{"formula": "CH3OH* to CH3* + OH* conversion on an acac-precovered Mo(321) surface (1.8 acac per nm²)", "case": "1.67 nm² cell, acac: acetylacetonate", "xc": "harmonic transition-state theory on rev-vdW-DF2", "remark": "this method missed its lab check on clean surfaces' barriers; the layer has a lower arrangement that the search missed; the program warned about an electronic state; any barrier to entering the layer is left out", "log10 of the reactive sticking probability at 300 °C, assuming no blocking by the layer": -0.6}
{"formula": "elementary step O3(ad) → O2(ad) + O(ad) on acac-modified Ir(111) (ligand density 1.9 nm⁻²)", "case": "1.61 nm² cell, acac: acetylacetonate", "xc": "harmonic transition-state theory on RPBE//rev-vdW-DF2", "remark": "no saddle was found on the path", "log10 of the reactive sticking probability at 300 °C, assuming no blocking by the layer": 0.0}